{"compound": "rhombohedral Sn₂CuSb₃", "space_group": "R3m", "system": "element: Sn", "method": "r2SCAN+rVV10", "range of ¹¹⁹Sn Mössbauer isomer shifts across sites [mm/s]": 0.07, "¹¹⁹Sn quadrupole splitting [mm/s]": 0.19}